Calculated properties

[r2SCAN+U] MnInO3 [P63/mmc], (10-11) surface, ending in half a plane of In over 2 O: moment within spheres of topmost atoms (Mn) = 3.15 μB
[r2SCAN+rVV10] NaCl-type AmSb(110) surface, AmSb-terminated, with AmSb beneath: moment within spheres of topmost atoms (Am) = 6.50 μB
[r2SCAN+U+rVV10] CdI2-type CoBr2(0001) surface, Br-terminated, with Co beneath: moment within spheres of topmost atoms (Co) = 2.67 μB
[r2SCAN] Y2FeGaC(001) surface [P4/mmm], terminated by half a layer of FeGa, with Y2C beneath: moment within spheres of topmost atoms (Fe) = 2.48 μB
[r2SCAN] LaFeGe3 [I4mm], (100) surface, ending in LaFeGe3 over LaFeGe3: moment within spheres of topmost atoms (Fe) = 2.69 μB
[r2SCAN] stannite Cu2MnSnSe4(001) surface [I-42m], terminated by half a layer of Cu, with 2 Se, pattern: 2 of 2 that end so beneath: moment within spheres of topmost atoms (Mn) = 4.28 μB
[r2SCAN] wurtz-kesterite Li2CoSnS4(010) surface, S-terminated, with LiCoS beneath: moment within spheres of topmost atoms (Co) = 2.33 μB
[r2SCAN+U] CsMnF4 [P4/n], (001) surface, ending in half a plane of Cs over Cs: moment within spheres of topmost atoms (Mn) = 3.29 μB